r2SCAN+rVV10 gives the reaction NH3(g) → NH2* + H* (dissociative adsorption; NH2 goes to the Al atom and H to the N atom) at two top atoms that surface each other across a trough (bare Al and bare N) on clean (10-10) surface of AlN (1.23 nm² cell) a d(N–Al) at the TS (bond formed) of 1.92 Å, a d(H–N) at the TS (bond formed) of 1.33 Å, a R(N-H) in the transition-state geometry, bond broken of 1.31 Å and a lower bound on the imaginary frequency of the transition state of 1099 cm-1.